DFT results

[LDA] Mn3Pd3Si2Ge (space group P-6): E_f = -0.30 eV per atom
[rev-vdW-DF2] MoWSe3Te (space group P3m1), As(Se) (site 4 of 6), 1 of 18 replaced (remark: doubtful: it includes the strain energy of another functional's geometry): ΔE_sub = 1.41 eV
[LDA] MgGeO3 ilmenite, (11-20) facet, slab thickness = 7.4 Å: EA = 4.71 eV
[rev-vdW-DF2] Nb (space group Im-3m): electronic density of states near the Fermi level (within about 0.2 eV) = 1.480 states/eV per atom, average Fermi velocity = 5.727 10⁵ m/s
[PBEsol] β-TaNO (space group P21/c), (001) facet, slab thickness = 5.1 Å: ionization potential = 6.93 eV
[PBE] Fe2PtPd (space group Pmmm), (110) facet, slab thickness = 8.7 Å: electronic density of states near the Fermi level (within about 0.2 eV) = 0.850 states/eV per atom, spin polarization P close to the Fermi level = -57.87 %, largest on-site spin moment = 3.206 μB
[MACE-MPA-0 (machine-learned potential)] NbWS2Se2 (space group P-6m2), Ta(Nb), 1 of 4 replaced (remark: doubtful: it includes the strain energy of another functional's geometry): ΔE_sub = -0.06 eV
[PET-MAD-S 1.6 (machine-learned potential)] MgCu4Sn (space group F-43m), neutral Cu vacancy, 24-atom cell, from the pure elements: energy of formation = 0.94 eV
[MACE-MPA-0 (machine-learned potential)] TiSnO4 (space group Cmmm): E_f = -2.48 eV per atom
[WC] Ga3AlIn2N6 (space group P31m): atomic volume = 12.7 Å^3/atom
[PBEsol] YAl2N3 (space group Cmc21), (110) facet, slab thickness = 5.0 Å: ionization potential = 3.51 eV
[PBEsol] B20 CoSi, Ga(Si), 1 of 16 replaced (remark: doubtful): ΔE_sub = 0.91 eV
[PET-OMat-S (machine-learned potential)] HfTiGe2Si2 (space group C2), (100) facet, slab thickness = 4.4 Å: surface formation energy = 1.17 J/m2
[PBEsol] Ti2GaAl (space group Pmmm), (110) facet, slab thickness = 6.9 Å: surface formation energy = 1.82 J/m2
[PBE] halite (NaCl): mean electronic dielectric constant ε∞ = 2.485, direction-averaged n(0) = 1.576, birefringence Δn (ne − no) = 0.000 [lab value: electronic permittivity = 2.32 (squared refractive index extrapolated from visible to infinite wavelength), refractive index = 1.544 (halite, cubic, at 589 nm)]
[r2SCAN] α-Fe, Re(Fe), 1 of 32 replaced (remark: doubtful: it includes the strain energy of another functional's geometry): ΔE_sub = -0.05 eV